Computed values

Calculations on cubic zirconium mononitride with MS2 yield an average DOS within approximately ±0.4 eV of the Fermi level of 0.323 states/eV per atom. With DFT-r2SCAN, we obtain for Pb (space group Fm-3m) (remark: doubtful) an average DOS within approximately ±0.4 eV of the Fermi level of 0.465 states/eV per atom. With DFT-PBE, we obtain for Au substituting for Pt in IrPt (space group Pmmn) (1 in 16) an average DOS within approximately ±0.4 eV of the Fermi level of 1.161 states/eV per atom. Calculations on ZrTi3Si4 (space group Pm) with DFT (LDA) yield an average DOS within approximately ±0.4 eV of the Fermi level of 0.383 states/eV per atom.